DD-r2SCAN run on wurtzite GaN in P63mc, F–Be complex (F_i–Be_Ga), in its lowest form at each charge (remark: not checked against measurements) finished: relaxation volume in charge state 0 = 3.1 Å³, formation energy sensitivity to equibiaxial tensile strain in the (001) plane for the defect with charge 0, ∂E_form/∂ε = -123 meV/%, rate of change of the formation energy with uniaxial-stress tensile strain along [100], q = 0, lowest value over orientations = -86 meV/%, strain derivative of the defect formation energy for uniaxial stress along [100] (tensile strain positive), charge state 0, maximum over defect orientations = 43 meV/%
r2SCAN run on α-Al2O3 in R-3c, O–Ga complex (O_i–Ga_Al), in its lowest form at each charge (remark: not checked against measurements) finished: relaxation volume in charge state 0 = 10.7 Å³, formation energy sensitivity to equibiaxial tensile strain in the (001) plane for the defect with charge 0, ∂E_form/∂ε = -315 meV/%, rate of change of the formation energy with uniaxial-stress tensile strain along [100], q = 0, lowest value over orientations = -144 meV/%, strain derivative of the defect formation energy for uniaxial stress along [100] (tensile strain positive), charge state 0, maximum over defect orientations = -71 meV/%
HSE06 run on 4H-SiC, C–B complex (C_i–B_Si), in its lowest form at each charge (remark: not checked against measurements) finished: relaxation volume in charge state 0 = 2.7 Å³, formation energy sensitivity to equibiaxial tensile strain in the (001) plane for the defect with charge 0, ∂E_form/∂ε = -83 meV/%, rate of change of the formation energy with uniaxial-stress tensile strain along [100], q = 0, lowest value over orientations = -97 meV/%, strain derivative of the defect formation energy for uniaxial stress along [100] (tensile strain positive), charge state 0, maximum over defect orientations = 95 meV/%
HSE06 run on quartz-type GeO2, As interstitial (As_i), in the lowest form on its migration path (remark: a rival form or path lies close; not checked against measurements) finished: relaxation volume for q = -1, EF at the VBM = 34.2 Å³, Ω_rel for q = -1 with EF at the conduction-band minimum = 25.2 Å³